{"compound": "Co₃Nb₂Ni₃", "space_group": "C222, #21", "method": "GGA-PBEsol", "ΔH_mix relative to NbCo₃ (I4/mmm) and NbNi₃ (I4/mmm) [meV atom⁻¹]": 17.51, "polycrystalline Poisson's ratio ν (Hill average)": 0.308, "longitudinal sound velocity vl (polycrystalline) [km s⁻¹]": 6.308, "transverse acoustic velocity vT in polycrystalline form [km s⁻¹]": 3.324, "Debye temperature ΘD from the average sound velocity [K]": 485.6}